DFT results

monoclinic Na2MnSiO4 [Pc, #7] by r2SCAN+U → largest atomic moment 4.04 μB, magnetisation 0.00 T, lead of parallel spins over the best other order -1 meV per magnetic atom
Mn4N3 [P4/mmm] by r²SCAN → largest atomic moment 3.38 μB, magnetisation 0.09 T, size of the spin polarisation at Fermi level 26 %, lead of parallel spins over the best other order -211 meV per magnetic atom